Calculated properties

Q: What does r2SCAN+rVV10 give for the hafnium gallium antimonide Hf2GaSb3 [P-4m2, #115] (face: (0 0 1), rich: Sb)?
A: The surface energy of the lowest termination of (001) at the Sb-rich limit is 0.86 J/m² and the work function of the lowest termination of (001) at the Sb-rich limit is 4.50 eV.